First-principles data

heavily doped InGaZnO4 (R3m) in which 1.4×10²¹ cerium atoms per cm³ replace 11.1% of the zinc atoms (host crystal with unmixed Ga and Zn layers at its undoped r2SCAN lattice constants, regularly spaced neutral dopants, without spin-orbit effects) was studied in HSE06 on r²SCAN geometries (remark: this method missed its lab check), where its shift of the absorption onset to higher energy on filling the rigid bands of the undoped host with as many electrons equals 1.341 eV, its optical mass for the same number of electrons added to the frozen bands of the undoped host equals 0.455 m_e and its unscreened Drude plasma frequency of the pure host with equivalent rigid-band electron doping equals 2.03 eV.

Within TASK on r²SCAN geometries, MgZnO2 (Pmc21) with Ga on 6.25% of the Zn sites (1.3×10²¹ cm⁻³) (ordered alloy, periodic array of neutral dopants, at the undoped r2SCAN lattice, no spin-orbit coupling) (remark: the same calculation in HSE06 missed its lab check) is found to have a shift of the absorption onset to higher energy on filling the rigid bands of the undoped host with as many electrons of 1.032 eV, an optical mass for the same number of electrons added to the frozen bands of the undoped host of 0.515 m_e and an unscreened Drude plasma frequency of the pure host with equivalent rigid-band electron doping of 1.88 eV.